First-principles data

Formula & Symmetry & System & Functional & Remark & Result \\
\hline
amorphous In-Ga-Zn oxide (In:Ga:Zn = 1:1:2) & - & O atom (bonded to 1 In, 1 Ga and 2 Zn; 2.85 Å from the defect) at an O vacancy holding one H (charge -1; as H on metal; the missing O was bonded to 1 Ga and 2 Zn; nearest metals Ga at 1.8 Å, Zn at 2.0 Å, Zn at 2.6 Å, Zn at 3.2 Å and Zn at 3.7 Å) & HSE06 on r2SCAN geometries & such values missed their lab check; a learned potential made the glass; it may ionize in a larger cell; metals trap two of the electrons, and in HSE06 such forms are almost never as stable as charge +1; includes a lasting rearrangement of the glass & ¹⁷O quadrupolar coupling constant C_Q -3.29 MHz \\
the aqueous cleavage of the Si-H bond of SiH(GeH3)F-H (a cluster model of SiGe) by OH⁻ & - & 3 further explicit waters, etchant at 1 mol/L, associative path & ωB97M-V/SMD//B3LYP-D4 & this method missed its lab check; no saddle was found, so a constrained structure stands in for it; in ωB97M-V/SMD it lies below a neighboring minimum, so is no barrier from that side & Gibbs free energy difference ΔG at 25 °C of transition state 1 (Si-O formation accompanied by H transfer) with respect to the sum of the isolated reactants 30.3 kJ/mol \\
indium gallium zinc oxide & P2/m & F at the O position neighboring N at the O position, Ga and Zn ordered in rows, charge +1, spin 1/2, on the O site with 2 Ga and 2 Zn at a mean 2.03 Å and the O site with 3 In and 1 Zn at a mean 2.12 Å, about Cs symmetry, nucleus: Ga with 4 O at 1.87 to 2.21 Å and 1 N at 1.92 Å, 1.92 Å from the atom with the most spin, mean of 2 alike & hybrid DFT (HSE06) & - & ⁶⁹Ga quadrupolar coupling constant CQ 22.3 MHz; EFG asymmetry parameter η 0.76; site spin magnetisation (Voronoi-cell integration) -0.007 electrons; Ns↑ − Ns↓ in the atom's PAW sphere -0.007 electrons; p contribution to the site's PAW-sphere spin magnetisation -0.009 electrons; d-orbital spin population in the atom's PAW sphere 0.004 electrons \\
a free-standing (100) film of 6 cation layers cut from non-polar orthorhombic (Pbcn) HfO2 & - & indexed on a 4.9 × 5.7 × 5.2 Å cell, at -3% biaxial strain, bare & PBEsol on r2SCAN+rVV10 geometries & not checked against measurements & E_rel of the parent bulk at equal strain (ref. unstrained bulk m-phase, P21/c) 165.1 meV per cation \\
clean Mo(110) surface & - & Cl atom (bonded to 3 Mo of the surface; one of 2 alike) of the adsorbed product of the step MoO2Cl* → MoO2* + Cl* (earlier: MoO2Cl2 dissociates at its bond to Cl), coverage 0.89 per nm² & r2SCAN ΔSCF on r2SCAN+rVV10 geometries & not checked against measurements; the product may have lower forms & Cl 2p3/2 BE shift (after adding the work function of the surface without adsorbates, reference: Cl attached to Mo in MoO2Cl2 vapor) -2.50 eV; initial-state component of the Cl 2p3/2 binding energy shift with respect to Cl bound to Mo in gaseous MoO2Cl2, vacuum-referenced by adding the adsorbate-free surface's work function 0.33 eV; final-state contribution to the Cl 2p3/2 core-level shift relative to Cl bonded to Mo in gas-phase MoO2Cl2, with the work function of the adsorbate-free surface added -2.83 eV \\
clean Ru(0001) surface & - & reaction Hf(NO3)4 → HfN4O12* (with its ring open) at a full inhibitor layer of acetylacetone (enol) (bound by Hacac → C5H7O2* + ½ H2; 2.5 per nm²), 1.57 nm² cell, gas at 10 Pa & transition-state theory on optB88-vdW//r2SCAN+rVV10 & not checked against measurements; from a constrained structure, not a true saddle; the inhibitors move aside, over an unknown barrier; the rate leaves out the wait in a deeper state, so may be far too fast; the top may be a constrained point on the way into the layer; with estimated vibrations & log10 of the backward rate constant (s⁻¹) at 250 °C -22.1; log10 of the reactive sticking coefficient at 250 °C -3.5 \\
gas-phase reaction ZrF3 → ZrF2 + F & - & - & ωB97M-V//PBE0-D3(BJ) & not checked against measurements; a ground state's spin is unsure & BDE at 298 K 673.9 kJ/mol; reaction free energy at 298 K and 1 bar 633 kJ/mol; reaction free energy at 500 K and 1 bar 605 kJ/mol; reaction free energy at 700 K and 1 bar 577 kJ/mol \\
unsupported (100) nanosheet comprising 7 cationic layers of t-Hf0.5Zr0.5O2 (P42/nmc) & - & indexed on a 3.6 × 3.6 × 5.2 Å cell, Hf and Zr in alternate planes, bare & HSE06 on r2SCAN+rVV10 geometries & not checked against measurements & parent-crystal ΔE vs. bulk monoclinic (P21/c) 124.3 meV per cation \\
O-vacancy defect in amorphous In2O3 & - & 180-atom sample no. 2 & DD-PBE0 + transition-state theory with r2SCAN prefactors & a learned potential made the glass; not checked against measurements; corrected for the glass's own relaxation & activation energy Ea for diffusion of the defect with charge +2 between 100 and 400 °C 0.94 eV; log₁₀(D₀ / cm² s⁻¹) for charge state +2, 100–400 °C -1.8 \\
atomic H adsorbed on dried amorphous SiO2, with strained, exposed Si and 1.4 free OH per nm² & - & coverage 0.69 per nm² & r2SCAN+rVV10 & one small patch, and a learned potential made the glass; the surface is metastable, as it has a lower form; a bond of the surface opens & Bader charge on the adsorbate (net, positive for electron loss) 0.62 e; vacuum-level change caused by the adsorbate -0.18 eV; absolute Hirshfeld spin moment of the adsorbate 0.00 μB \\
(02-21) twin boundary in corundum Al2O3 & - & - & DFT (r2SCAN) & from thin grains and few k-points, so it can be tenths of an eV off & calculated band gap 5.79 eV \\
a single Mn adatom on Si(111), with one H on each top Si atom & - & - & r2SCAN+rVV10 & this method missed its lab check on metal adatoms; one such structure, met by chance & adsorption energy from the free atom, once it has entered or rearranged the surface -1.637 eV \\
IrSi & Pnma & N trapped at a vacancy of Si, N next to 4 Ir, host Ir displaced off the lattice sites & PBEsol on rescaled r2SCAN geometries & not checked against measurements & interstitial N–vacancy binding energy without zero-point correction (positive = attractive) 1.14 eV; Eb(N–vacancy) for interstitial N (positive = bound, incl. r²SCAN ZPE) 1.15 eV \\
gas-phase ligand exchange Mo(CH2CHCH2)Cp(CO)2 + Zn(C2H5)2 → Mo(C2H5)Cp(CO)2 + Zn(CH2CHCH2)(C2H5) & - & - & ωB97M-V//ωB97X-D3(BJ) & not checked against measurements & enthalpy change at 298 K from the separated reactants to the singlet activated complex of step 2 of 2 107.8 kJ/mol \\
a-In-Ga-O (cation ratio In:Ga = 3:1) & - & hydroxyl's O at interstitial H (charge -1; with two electrons trapped on metals) & r2SCAN ΔSCF & a learned potential made the glass; without the cell's charged background, about 0.2 eV higher per unit of positive charge; most sites may ionize in a larger cell; some sites aren't minima in HSE06; some sites include a lasting rearrangement of the glass; most sites are probably less stable than at charge +1 & mean O 1s core-level binding-energy shift over 15 sites (relative to the O mean in the defect-free film) 1.05 eV; O 1s core-level binding energy shift relative to the O average in the defect-free film (minimum over 15 sites) 0.38 eV; highest of 15 site-resolved oxygen 1s binding-energy shifts, with the oxygen mean in the defect-free film taken as zero 2.00 eV; avg. ΔBE(O 1s) (6 sites bonded to 2 In, vs. mean O BE of the defect-free film) 0.82 eV; avg. ΔBE(O 1s) (5 sites bonded to 3 In, vs. mean O BE of the defect-free film) 1.07 eV \\
amorphous Si3N4 with 4.3 NH2 and 4.3 NH per nm² & - & tricarbonyl(trimethylenemethane)ruthenium adsorbed on a full inhibitor layer of pivalic acid (bound by tBuCOOH + NH2* → C5H9O2* + NH3; 3.4 per nm²), less one molecule per cell,, 1.16 nm² cell, gas at 10 Pa & transition-state theory on ωB97M-V//r2SCAN+rVV10 & not checked against measurements; one patch of a glass that a learned potential made; the slab has a lower form; with estimated vibrations & log10 of the equilibrium fractional coverage of the molecular (non-dissociated) precursor state at 250 °C, ignoring its reactions -6.6 \\
cubic Sc2O3 & Ia-3 & interstitial B, in the lowest form on its migration path & DFT (r2SCAN) & a rival form or path lies close; not checked against measurements & relaxation volume at charge +3, Fermi level at the top of the valence band 11.7 Å3; relaxation volume for q = +3, EF at the CBM 15.7 Å3 \\
one Nb atom on a free-standing trigonal-prismatic (1H) NbS2 monolayer lacking one S atom in the upper face and the S atom directly beneath it & - & - & RPBE on rev-vdW-DF2 geometries & the same calculation in r2SCAN+rVV10 missed its lab check & energy at the top of the pass-through barrier, relative to the atom far from the sheet -4.54 eV; saddle-point energy for permeation through the sheet, relative to an adatom on the pristine sheet 1.82 eV \\
amorphous WO3 with an OH density of 4.1 nm⁻², as a model of native W oxide & - & reaction O-H* + MoOCl4 → O-MoOCl3* + HCl, 1.46 nm² cell & rev-vdW-DF2//r2SCAN+rVV10 & not checked against measurements; one patch of a glass that a learned potential made & ΔE, separated reactants → adsorbed products -0.43 eV; reaction energy to the fully separated products, referenced to the separated reactants -0.29 eV; product desorption energy 0.14 eV \\
Y–Sc co-doped polar o-phase ZrO2 (Pca2_1) with Y on 6.25% and Sc on 6.25% of cation sites, compensated by vacancies on 3.12% of O sites & - & stress-free, one quasi-random Zr28Y2Sc2O62 cell, lowest unconstrained path found for polarization reversal in 32 formula units & DFT (r2SCAN) & not checked against measurements; a more distorted form of the stress-free polar phase is lower & energy barrier for polarization reversal 18.7 meV per formula unit \\
H/Ge(001)-(2×1) & - & reaction Si2H6(g) + H* → SiH3* + SiH4(g) (exchange with a surface group; the two bonds swap partners) at a surface Ge atom, 2.56 nm² cell & RPBE//r2SCAN+rVV10 & not checked against measurements & pre-reaction adsorption energy, negative when bound 0.37 eV; reaction energy with both reactants and products at infinite separation -0.24 eV; energy of reaction from isolated reactants to adsorbed products, before any product desorbs -0.03 eV; E_des of the gaseous product -0.21 eV \\
Si (Fd-3m) with Al on 0.781% of the Si sites (3.9×10²⁰ cm⁻³) & - & periodic array of neutral dopants, at the undoped r2SCAN lattice, no spin-orbit coupling & LAK on r2SCAN geometries & not checked against measurements & valence-band shift ΔEv relative to the undoped crystal, aligned at the host cores 0.089 eV; spectral weight retained by the valence band edge 91 %; atom-projected weight of Al at the valence band edge EV 2.8 %; doping-induced conduction band edge shift (aligned at the host cores) 0.028 eV; Bloch spectral weight of the CB edge 99 %; aluminum character of the conduction band edge 0.4 % \\
one Ar atom on free-standing monolayer h-BN with a triangular nine-atom hole (six B and three N) whose 9 rim atoms each carry one H & - & - & transition-state theory on HSE06-D3(BJ) on r2SCAN+rVV10 geometries & not checked against measurements; rough, by a factor of ten or more; no tunnelling & base-10 logarithm of the membrane-crossing rate per opening in s⁻¹ from the gas phase at 1 bar and 25 °C 4.4; base-10 logarithm of the membrane-crossing rate per opening in s⁻¹ from the gas phase at 1 bar and 400 °C 5.7 \\